Simulation summary

Mn$_{2}$C in P6$_{3}$/mmc, no. 194
functional: optB88-vdW
mean density of states in a window of roughly ±0.2 eV centred on E$_{F}$: 0.536 states/eV per atom

Ti$_{3}$Mo$_{4}$ in I4/mmm, no. 139, at a pressure of 5 GPa
functional: LDA
mean density of states in a window of roughly ±0.2 eV centred on E$_{F}$: 1.064 states/eV per atom

PdGeSi in P4/nmm, no. 129
functional: SCAN
mean density of states in a window of roughly ±0.2 eV centred on E$_{F}$: 0.316 states/eV per atom

Ta$_{2}$W$_{7}$ in P-3m1, no. 164, lattice fixed to that of V$_{2}$W$_{7}$
functional: GGA-PBEsol
mean density of states in a window of roughly ±0.2 eV centred on E$_{F}$: 0.358 states/eV per atom

ordered TiS$_{0.5}$Te$_{1.5}$ in Pm, no. 6
functional: HSE
mean density of states in a window of roughly ±0.2 eV centred on E$_{F}$: 0.175 states/eV per atom

YUO$_{4}$ in P4/mmm, no. 123, +2.4% biaxial strain in (001), no Poisson relaxation
functional: r²SCAN
remark: doubtful
mean density of states in a window of roughly ±0.2 eV centred on E$_{F}$: 0.196 states/eV per atom
spin polarization near E$_{F}$: 100 %

C15 ZrCr$_{2}$ in Fd-3m, no. 227
functional: r²SCAN
mean density of states in a window of roughly ±0.2 eV centred on E$_{F}$: 0.615 states/eV per atom

Sc$_{2}$MnNi$_{3}$ in Cmmm, no. 65
functional: MGGAC
mean density of states in a window of roughly ±0.2 eV centred on E$_{F}$: 0.669 states/eV per atom
spin polarization near E$_{F}$: -25.03 %
largest atomic spin magnetic moment: 3.870 Bohr magnetons

Co$_{2}$Al$_{3}$ in I4/mmm, no. 139
functional: LDA
mean density of states in a window of roughly ±0.2 eV centred on E$_{F}$: 0.642 states/eV per atom
spin polarization near E$_{F}$: -12.77 %
largest atomic spin magnetic moment: 0.279 Bohr magnetons

MnRhNiAl in Pmmm
functional: LDA
mean density of states in a window of roughly ±0.2 eV centred on E$_{F}$: 0.409 states/eV per atom
Fermi velocity averaged over the Fermi surface: 4.330 10⁵ m/s
spin polarization near E$_{F}$: 5.56 %
largest atomic spin magnetic moment: 3.373 Bohr magnetons
magnetocrystalline anisotropy energy (MAE, easy axis positive): -0.094 meV/atom
K$_{u}$: -1.239 MJ/m³

Hf2ZrSe4Te2 in Cm, at 8 GPa
functional: r2SCAN+rVV10
mean density of states in a window of roughly ±0.2 eV centred on E$_{F}$: 0.176 states/eV per atom

Mn$_{2}$CoPb$_{3}$ in Cmmm, no. 65, lattice fixed to that of Mn$_{2}$CoSn$_{3}$
functional: TASK
mean density of states in a window of roughly ±0.2 eV centred on E$_{F}$: 0.477 states/eV per atom
spin polarization near E$_{F}$: -21.51 %
largest atomic spin magnetic moment: 3.572 Bohr magnetons